formula  case  theory  remark  result
zinc substituting for hafnium near the interface of amorphous HfO2 on amorphous InGa3Zn2O8  depth 0.9 Å in a-HfO2 from interface 2, CN(O) = 6, EF at the a-InGa3Zn2O8 VBM, chemical potentials from hcp Zn and hcp Hf  HISS  one site in one model; a hybrid's energy for a metal is a doubtful reference; not checked against measurements  formation energy, charge state 0 8.82 eV; formation energy, charge state -1 11.53 eV; formation energy, charge state -2 13.32 eV
CH2 adsorbed on Si-terminated PtSi(011) (axes b < a < c) precovered with 3.8 CH3 per nm²  slab area 1.58 × 10⁻¹⁴ cm² per cell  optB88-vdW//rev-vdW-DF2  the same calculation in rev-vdW-DF2 missed its lab check on clean surfaces  formation energy relative to CH4(g) and H2(g) 0.91 eV
Si on C's site near the interface of nitrided SiO2 on the polar faces of 4H-SiC  0.4 Å into the 4H-SiC from interface 2, the C face, (000-1), of 4H-SiC against nitrided SiO2, at a site bonded to 1 O + 3 Si, Fermi level at the VBM of 4H-SiC, against Si and graphite  HISS  one site in one model; a charge may be bound only by the small cell; not checked against measurements  formation energy, charge state -1 4.23 eV; formation energy, charge state -2 8.71 eV
H/TaSi2(10-12) (adatom, Si-terminated surface, preadsorbed I at 6.5 nm⁻²)  slab area 1.53 × 10⁻¹⁴ cm² per cell  RPBE//rev-vdW-DF2  the same calculation in rev-vdW-DF2 missed its lab check on clean surfaces; the surface itself rearranges; the search may have missed a lower arrangement of the layer  energy of formation from H2(g) 0.10 eV; coverage-induced change in adsorption energy from the clean surface (positive if weaker) 0.32 eV
CH3CHCHNCH3 adsorbed on Al/Cu-terminated θ-CuAl2(101)  -  RPBE//rev-vdW-DF2  the same calculation in rev-vdW-DF2 missed its lab check  formation energy referenced to gas-phase CH4, NH3 and H2 4.67 eV
H at an interstitial site near the interface between the MoS2 monolayer and its amorphous SiO2 overlayer  0.4 Å into the monolayer MoS2 from interface 2, bonded to 1 O at charge +1, bonded to 1 S at charge -1, Fermi level at the VBM of monolayer MoS2, against H2 molecules  HSE06+D3(BJ)  one site in one model; includes a wider rearrangement of the stack; not checked against measurements  formation energy, charge state +1 -0.53 eV
SiF2N(CH3)2 on Si-terminated HfSi(210) (b < c < a setting)  -  r²SCAN+rVV10//rev-vdW-DF2  the same calculation in rev-vdW-DF2 missed its lab check  formation energy relative to CH4(g), NH3(g), SiH4(g), HF(g) and H2(g) -2.60 eV
Al(acac) adsorbed on Al-terminated Ni2Al3(10-11)  acac: acetylacetonate  optB88-vdW//rev-vdW-DF2  the same calculation in rev-vdW-DF2 missed its lab check  ΔE_form (ref. Al(s), CH4(g), H2O(g), H2(g)) 1.93 eV
CHOH on Cl-precovered Rh(211) (5.6 Cl/nm²)  slab area 1.07 × 10⁻¹⁴ cm² per cell  r²SCAN+rVV10//rev-vdW-DF2  the same calculation in rev-vdW-DF2 missed its lab check on clean surfaces; the slab's lower magnetic state isn't used  formation energy referenced to gas-phase CH4, H2O and H2 1.16 eV
an O vacancy near the interface of monoclinic ZrO2(001) on amorphous SiO2  3.5 Å into the monoclinic ZrO2 from interface 2, at a site bonded to 3 Zr, Fermi level at the VBM of monoclinic ZrO2, against O2 molecules  HSE06  one site in one model; the defect moves or rebonds away from this site; not checked against measurements  formation energy, charge state +2 -1.86 eV
As_Ga near the HfO2/GaAs(110) interface  1.1 Å into the GaAs from interface 2, the lower (110) face of GaAs against HfO2, at a site bonded to 3 As + 1 O, Fermi level at the VBM of GaAs, against grey As and α-Ga  HISS  one site in one model; includes a wider rearrangement of the stack; not converged with the cell's size; a hybrid's energy for a metal is a doubtful reference; not checked against measurements  formation energy, charge state -1 3.77 eV
nitrogen substituting for oxygen near the interface of amorphous Al2O3 on amorphous In3GaZn2O8  2.4 Å into the amorphous In3GaZn2O8 from interface 1, at a site bonded to 2 Ga + 1 Zn, Fermi level at the VBM of amorphous In3GaZn2O8, against N2 molecules and O2 molecules  HSE06  one site in one model; includes a wider rearrangement of the stack; not converged with the cell's size; not checked against measurements  formation energy, charge state +3 -0.78 eV; formation energy, charge state +1 3.06 eV